Computed values

Calculations on Ni-site Pb ($\mathrm{Pb_{Ni}}$) in L12 Ni$_3$Fe (1 in every 24 substituted) with AM05 (remark: doubtful) yield a total magnetic moment per cell of 36.67 μ_B.